DFT results

Q: What does r2SCAN+rVV10 give for an O atom (in a molecule with no bond to the surface; bonded to C and Si; accepting 2 H bonds from O) of intact adsorbed SiMe3(OMe) on hydroxylated α-Al2O3(0001) slab carrying 15.3 bridging OH groups per square nanometer of surface (coverage 0.73 × 10¹⁴ cm⁻²)?
A: The O-C bond distance is 1.43 Å, the O-Si bond distance is 1.67 Å, the shortest HB length rHB (H to acceptor, accepted from O–H) is 1.95 Å and the height above the topmost non-hydrogen atom of the adsorbate-free surface is 2.6 Å.

Task: estimate the DFT (r2SCAN) result for substitutional Al on the Si site neighboring an O interstitial defect in 4H-silicon carbide (4H host, defect with charge 0 and Cs point-group symmetry).
Answer: O–C bond length at the defect 1.376 Å and net spin magnetic moment 1 μB

Task: estimate the r2SCAN+rVV10 result for an O atom (bonded to C, and to 2 Ir of the surface) of intact adsorbed HCHO on Ir(111)-(2×2)-O (θ = 1/4, fcc sites) (coverage 0.98 × 10¹⁴ cm⁻²) (remark: at best metastable, as a reacted form is lower).
Answer: O-C bond distance 1.42 Å, O(adsorbate)-Ir(surface) bond distance 2.14 Å and height above the topmost non-hydrogen atom of the adsorbate-free surface 0.6 Å

Q: What does r2SCAN+rVV10 give for an O atom (bonded to C and Ti, and to Hf of the surface; one of 3 alike) of intact adsorbed Ti(OMe)4 on amorphous HfO2 with a surface OH density of 6.7 nm⁻² (coverage 0.84 × 10¹⁴ cm⁻²) (remark: one small patch, and a learned potential made the glass; a bond of the surface opens)?
A: The O-C bond distance is 1.42 Å, the O-Ti bond distance is 1.96 Å, the O(adsorbate)-Hf(surface) bond distance is 2.20 Å and the height above the topmost non-hydrogen atom of the adsorbate-free surface is -1.4 Å.

Task: estimate the r2SCAN+rVV10 result for an O atom (in C9H17N2O3Ti; bonded to C and O) of the adsorbed product of the step O-Ti(C5H5)(NMe2)2* + O3 → O-Ti(NMe2)2(C5H5O3)* (earlier: TiCp(NMe2)3 binds at O-H and loses NMe2 as HNMe2) on silanol-terminated SiO2 (α-cristobalite, (101) face) with 4.9 single ≡Si–OH sites per nm² (coverage 0.61 × 10¹⁴ cm⁻²) (remark: the product may have lower forms).
Answer: O-C bond distance 1.44 Å, bonded O–O distance 1.45 Å and height above the topmost non-hydrogen atom of the adsorbate-free surface 2.1 Å

Task: estimate the r2SCAN+rVV10 result for an O atom (in CO; bonded to C; one of 2 alike) of the adsorbed product of the step Co(C5H5)(CO)* → Co(C5H5)* + CO* (earlier: CoCp(CO)2 dissociates at its bond to CO) on adsorbate-free Rh(111) (coverage 1.01 × 10¹⁴ cm⁻²) (remark: may be in another magnetic state; the product may have lower forms).
Answer: O-C bond distance 1.19 Å and height above the topmost non-hydrogen atom of the adsorbate-free surface 2.6 Å

Q: What does r2SCAN+rVV10 give for an O atom (in a molecule with no bond to the surface; bonded to C and Al) of intact adsorbed AlMe2(OiPr) on Ru(0001) with 1 ML of H in fcc sites (coverage 0.99 × 10¹⁴ cm⁻²) (remark: at best metastable, as a reacted form is lower)?
A: The O-C bond distance is 1.39 Å, the O-Al bond distance is 1.71 Å and the height above the topmost non-hydrogen atom of the adsorbate-free surface is 3.6 Å.